Computed values

PBEsol + harmonic transition-state theory on rescaled r2SCAN geometries and vibrations gives an additional O atom in a-Ir45Ta55 (averaged over the simulated samples, no tunneling contribution) (remark: not checked against measurements; a site's energy may be too low, if the glass itself settled; for H in metallic glasses such barriers are mostly above the measured ones; a learned potential made the glass; may be off by several orders of magnitude) a log₁₀ D (D in m²/s) at 25 °C of -40.3, a log₁₀ D (D in m²/s) at 100 °C of -33.5 and a log₁₀ D (D in m²/s) at 400 °C of -21.5.

DD-PBE0 on HSE06 geometries gives W at the Si position in 4H-silicon carbide (4H polytype, charge 0, spin 1, on the quasi-cubic site of Si, about C3v symmetry, nucleus: Si with 4 C at 1.87 to 1.89 Å, 3.2 Å from the atom with the most spin, mean of 3 alike) a local spin population from Voronoi analysis of 0.024 electrons.

rev-vdW-DF2 gives the dissociation of Al(N(CH3)2)Cl2* into Al(N(CH3)2)Cl* and Cl* on Al-terminated Al3Ta(110) (remark: this method missed its lab check; the top lies below the separated reactants or products) a forward activation barrier from the adsorbed reactant of 0.47 eV and a transition-state energy relative to the gas-phase reactant of -2.27 eV.

PBE0-D3(BJ)//ωB97X-D3(BJ) predicts that the gas-phase dissociation AlBr3(SMe2) → AlBr3 + Me2S (remark: not checked against measurements) has an energy required to break the bond at T = 0 K of 1.34 eV.

HSE06 on r2SCAN geometries predicts that an O atom (bonded to 3 In and 1 Zn; 3.63 Å from the defect) at an O vacancy holding one H (charge -1; as H on metal; the missing O was bonded to 2 In and 2 Ga; nearest metals In at 1.5 Å, Zn at 1.7 Å, In at 2.3 Å, Ga at 2.8 Å and Ga at 3.7 Å) in amorphous In-Ga-Zn oxide (In:Ga:Zn = 4:2:3) (remark: such values missed their lab check; a learned potential made the glass; metals trap two of the electrons, and in HSE06 such forms are almost never as stable as charge +1) has a NQCC C_Q for ¹⁷O of 2.43 MHz.

a collision-limit estimate on ωB97M(2)//PBE0-D3(BJ) gives the gas-phase reaction SiMe3(CH2Ph) → SiMe3 + CH2Ph (remark: not checked against measurements) a log10 of an upper bound on the high-pressure rate constant in s⁻¹ at 200 °C of -18.4, a log10 of an upper bound on the high-pressure rate constant in s⁻¹ at 300 °C of -11.7 and a log10 of an upper bound on the high-pressure rate constant in s⁻¹ at 400 °C of -7.0.

a mean-field microkinetic model on r2SCAN+rVV10//rev-vdW-DF2 (worse than guessing on published processes) predicts that thermal ALD of Ru on Ru(0001) from Ru(CH2CHCH2)2(cod), then NH3, then H2 (doses: 10 Pa for 2 s then 100 Pa for 10 s then 100 Pa for 10 s, with 5 s purges, cod: 1,5-cyclooctadiene) (remark: this model missed its lab check; the model has no sink for the precursor's carbon, so any that stays limits growth; self-limited growth, with solid C favoured) has a net areal density of Ru atoms added per cycle at 400 °C of 0.65 atoms/nm².

rev-vdW-DF2//r2SCAN+rVV10 predicts that an inhibitor layer of CF3COOH (bound by CF3COOH → C2O2F3* + ½ H2) on bare TiN(100) surface (slab cell with a surface area of 1.78 nm²) (remark: r2SCAN+rVV10 missed its lab check on layers' densities and losses) has a saturation uptake per unit area, until sites run out or further molecules gain over 2.0 eV less than the first of 5.6 molecules per nm².

harmonic transition-state theory on r2SCAN+rVV10//rev-vdW-DF2 predicts that the reaction MoH2(EtCp)2* → MoH2(cyclo[C(CHCH3)CHCHCHCH])(EtCp)* + H* on Mo(110) (remark: the same calculation in rev-vdW-DF2 missed its lab check on barriers; it probably has a faster way to split) has a log₁₀ of the forward rate constant kf (s⁻¹) at 200 °C of 10.7, a log₁₀ of the forward rate constant kf (s⁻¹) at 300 °C of 11.1, a log₁₀ of the forward rate constant kf (s⁻¹) at 400 °C of 11.3, a log10 of the reverse rate constant in s⁻¹ at 300 °C, per site at unit coverages of 2.7 and a common logarithm of the reaction probability per molecule striking the surface from the gas at 300 °C of 0.0.

ωB97M-V/C-PCM//B3LYP-D4 gives the aqueous cleavage of the B-O bond of B(OH)2-OPO(OH)2 (a cluster model of borophosphosilicate glass) by water (helped by H3PO4) (plus 3 explicit H2O, etchant conc. 1 M, proceeding associatively) (remark: this method missed its lab check) a Δ‡G at 25 °C (greatest increase from the reactants or any preceding local minimum) of 42.2 kJ mol⁻¹ and a decadic logarithm of the Eyring–Polanyi rate per bond in s⁻¹ at 25 °C with etchant at 1 mol dm⁻³ of 5.4.

HSE06 + Boltzmann transport with a constant relaxation time gives SrAg (space group Pnma) (r2SCAN structure, axes b < c < a) (remark: the same calculation in r2SCAN missed its lab check on Hall coefficients for a constant mean free path) a weak-field ordinary Hall coefficient at 295 K with the magnetic field along the a axis of 2.91 ×10⁻¹⁰ m³/C, a 295 K ordinary Hall coeff. (low field, B along b, − for electrons, + for holes) of -2.61 ×10⁻¹⁰ m³/C, an ordinary Hall resistivity per unit field ρH/B at 295 K for weak B along c (negative for electron-like conduction) of 0.993 ×10⁻¹⁰ m³/C and a direction-averaged ordinary low-field Hall coefficient RH at 295 K (negative for electrons) of 0.433 ×10⁻¹⁰ m³/C.

scalar-relativistic Hartree-Fock gives a free pair of neutral hydrogen and carbon atoms (lowest electronic state found, classical scattering, repulsive part of the potential, vs. center-of-mass energy) (remark: not checked against measurements) a momentum-transport cross section for collisions at 100 eV of 0.377 Å², a momentum-transport cross section for collisions at 300 eV of 0.129 Å² and a momentum-transport cross section for collisions at 1000 eV of 0.0280 Å².

HSE06 on r2SCAN geometries predicts that an O atom (bonded to 2 In and 1 Ga; 2.78 Å from the defect) at an O vacancy holding two H (charge 0; as two H on metals; the missing O was bonded to 3 In and 1 Zn; nearest metals In at 2.1 Å, In at 2.3 Å, Zn at 2.3 Å, In at 2.4 Å and Zn at 2.9 Å) in InGaZnO4 in the amorphous state (remark: such values missed their lab check; a learned potential made the glass; includes a lasting rearrangement of the glass) has a NQCC C_Q for ¹⁷O of 3.54 MHz.

PBEsol predicts that Ga-doped polar orthorhombic Hf0.5Zr0.5O2 (Pca2₁) with Ga on 6.25% of cation sites and charge-compensating vacancies on 1.56% of O sites (biaxially strained (+1%) (001) film, single Hf15Zr15Ga2O63 SQS, coherent polarization reversal, O-crossing path through Pbcm (cation planes traversed)) (remark: not checked against measurements) has a polarization reversal barrier of 151.2 meV per formula unit, a relative energy of the reversed state (initial state = 0, dopants not redistributed) of 5.8 meV per formula unit and a spontaneous polarization Ps (half the switched charge along c) of 71.5 μC cm⁻².

r2SCAN molecular dynamics predicts that one impact of a neutral 15 eV He atom on bare W(100) (incident along the normal, on a line that passes 1.08 Å from W at the top and 1.44 Å from W 1.5 Å below the top, slab at 0 K, depths below the host's highest atom, negative above it) (remark: one trajectory, not a mean) has a potential energy gain after 87.8 fs of 1.63 eV.

transition-state theory on HSE06-D3(BJ)//r2SCAN+rVV10 predicts that the reaction O-H* + SiMe3(NEt2) → O-SiMe2(NEt2)* + CH4 (first ligand exchange) on amorphous SiO2 with 4.1 OH per nm² (1.45 nm² cell) (remark: r2SCAN+rVV10 missed its lab check on barriers; one patch of a glass that a learned potential made) has a lg(k/s⁻¹), adsorbed state → TS, at 100 °C of -6.8, a lg(k/s⁻¹), adsorbed state → TS, at 200 °C of -2.7, a lg(k/s⁻¹), adsorbed state → TS, at 300 °C of 0.0 and a lg(k/s⁻¹), adsorbed state → TS, at 400 °C of 1.9.

rev-vdW-DF2 predicts that SiH4 adsorbed on bare WC(0001), ending in W (coverage 1.14 per nm², intact) (remark: at best metastable, as a reacted form is lower in r2SCAN+rVV10) has a min. d(Si–W), adsorbate Si to surface W of 2.56 angstrom.

PBEsol gives a 5-atom Ru cluster on the bare α-Al2O3(0001) surface (unreacted on the surface) (remark: the same calculation in r2SCAN+rVV10 missed its lab check; the flat form isn't level) an energy of the heaped or upright form less the flat-lying form of -0.37 eV.

LDA on r2SCAN+rVV10 geometries gives an m-HfO2 (111) slab in vacuum (P21/c, 5 cation layers) (5 H2O adsorbed on each surface per 49 Å² cell) (remark: not checked against measurements; some molecules are loosely bound and turn easily; sensitive to the arrangement of H) a magnitude of the vacuum-level step across the film of 0.01 eV.

CCSD(T)//PBE0-D3(BJ) predicts that the gas-phase reaction Bi(vinyl)3 → BiH(vinyl)2 + C2H2 (remark: not checked against measurements) has a ΔrH(298 K) of 150.6 kJ mol⁻¹.

rev-vdW-DF2//r2SCAN+rVV10 gives the etch step (*Si)GeCl3 + H2O(g) → *SiH + GeCl3(OH)(g) (H2O breaking the last Ge-Si back bond) on Si(111):H (1 H per top Si) (1.15 nm² slab model) (remark: not checked against measurements) a ΔE_ads prior to reaction (< 0 when bound) of -0.24 eV, an overall reaction energy (isolated reactants to isolated products) of 0.64 eV, a reaction energy from separated reactants to adsorbed products of 0.32 eV and an energy required to desorb the volatile reaction product of 0.32 eV.

HSE06 predicts that wurtzite-structure Ga0.75Sc0.25N with 33.3% of its cation sites occupied by Al (cell and ions relaxed to zero stress, one Ga20Al16Sc12N48 SQS cell, single ferroelectric domain) (remark: the same calculation in r2SCAN+rVV10 missed its lab check) has a piezoelectric coefficient d33 of 10.6 pm/V, a piezoelectric coefficient d31 of -4.1 pm/V, a piezoelectric coefficient d15 of -2.8 pm/V and a d33,f of a substrate-clamped film along the c axis of 6.83 pm/V.

PBEsol on r2SCAN geometries gives 1/2[1-10](111) slip in aluminum arsenide (space group F-43m, No. 216) (shuffle-type slip plane) (remark: not checked against measurements) an unstable stacking fault energy γ_usf with in-plane relaxation also allowed of 912 mJ/m².

r2SCAN+rVV10 gives polar orthorhombic (Pca21) HfO2 with C on 3.12% of the cation sites (stress-free, one quasi-random Hf31CO64 cell, uniform polarization reversal with the polar and spacer layers swapping roles) a mean anion displacement relative to the cations of 0.514 angstrom and an effective charge per anion over the polarisation reversal path of -1.93 e.